Computed values

DFT-r2SCAN gives W-site Si at the symmetric tilt grain boundary with (103) boundary plane and [010] tilt axis in C11b WSi2 (antisite coverage of 1 atom per 1.00 nm²) (remark: not checked against measurements) an energy change on moving the solute from a substitutional site in bulk WSi2 to the most stable segregation site of -1.56 eV.